First-principles data

Compound	Symmetry	Functional	Result
KBrCl	C2/m, #12	r2SCAN+rVV10	m$_h$* (∥ b) 1.3 m₀; effective hole mass along a direction 11° from the a axis 8.5 m₀
RhNi$_2$Sr	R3m, #160	r²SCAN	main component V$_{zz}$ of the EFG tensor at Sr -9.85 ×10²¹ V/m²; Sr quadrupolar asymmetry parameter η$_Q$ 0.00; abs(C$_Q$) for Sr 72.7 MHz; frequency of the uppermost Sr NQR line 12.1 MHz; main component V$_{zz}$ of the EFG tensor at Rh 4.71 ×10²¹ V/m²; Rh quadrupolar asymmetry parameter η$_Q$ 0.00
Zr6MnGe2	P-62m	r²SCAN	mean Bader atomic volume of zirconium 17.7 Å^3; mean Bader atomic volume of manganese 22.9 Å^3; mean Bader atomic volume of germanium 26.3 Å^3
ScNiSi	Pnma	r²SCAN	elastic stiffness constant C$_{11}$ 234 GPa; elastic stiffness constant C$_{12}$ 68.9 GPa; elastic stiffness constant C$_{13}$ 87.0 GPa; elastic stiffness constant C$_{22}$ 268 GPa; elastic stiffness constant C$_{23}$ 118 GPa; elastic stiffness constant C$_{33}$ 238 GPa
Ag3Au4Sn	I4/mmm	r²SCAN	imaginary part of the dielectric constant due to interband transitions at 3 eV 6.8; imaginary part of the dielectric constant due to interband transitions at 5 eV 4.3
Ga$_3$RhSc$_3$	C2/m, #12	r²SCAN	CIELAB lightness L* 76; CIELAB red-green coordinate a* 0.00; CIELAB b* 4; C* 4
Ti$_2$Sr$_3$O$_6$	Immm, #71	r2SCAN+U	d ln μ/d ln V of the magnetic moment μ 0.34; bulk modulus 123 GPa
AgTl$_2$LiF$_8$	P$\bar{1}$, #2	r2SCAN shifted to the HSE06 gap	calculated optical absorption onset relative to E$_g$ 0.12 eV; direct absorption onset at α = 10 μm⁻¹ 4.93 eV; coefficient of direct absorption for 589 nm light 4.6 per μm; maximum theoretical PV efficiency for a 0.5-micrometer-thick absorber (direct absorption only) 29.4 %
Al$_3$Mn$_8$Hf	P3m1, #156	r²SCAN	E$_{form}$ -0.1 eV per atom
PuBaBr$_6$	R$\bar{3}$, #148	r2SCAN+U	net magnetization 0.5 μB per atom
C$_{14}$H$_{14}$N$_2$NiO$_5$S$_2$	P$\bar{1}$, #2	r2SCAN+rVV10 shifted to the HSE06 gap	long-wavelength limit of the optical refractive index n$_∞$ 1.79; ε$_∞$ 3.19; index of refraction n for 589 nm light 1.83; optical birefringence (λ → ∞) 0.251; refractive-index anisotropy at 589 nm 0.294; Abbe number (ν$_d$) 25
Np2Co2In	P4/mbm	r²SCAN	magnetization 0.73 T; spin polarisation at the Fermi level 56 %